Calculated properties

When SiN(CH₃)₂* dissociation into N(CH₃)₂* and Si* on the Si/Ti-terminated Ti₅Si₃(0001) surface is calculated with rev-vdW-DF2 (remark: the program warned about an electronic state), the length of the breaking N-Si bond in the transition state is 2.52 Å, the imaginary frequency of the transition state (magnitude, rigid slab) is 126 cm^-1, the Q_ads^TS (Bader, net) is -0.48 e and the ZPVE correction to the forward barrier height is -0.06 eV.

When the reaction SiH3N(CH3)2* → N(CH3)2* + SiH3* on Ni/Si-terminated NiSi(111) precovered with 0.6 iPr-dad per nm² (1.54 nm² cell, iPr-dad: 1,4-diisopropyl-1,4-diazabutadiene) is calculated with rev-vdW-DF2, the length of the breaking N-Si bond in the transition state is 2.55 Å, the imaginary frequency of the transition state (magnitude, rigid slab) is 23 cm^-1, the Q_ads^TS (Bader, net) is -0.74 e and the ZPVE correction to the forward barrier height is -0.02 eV.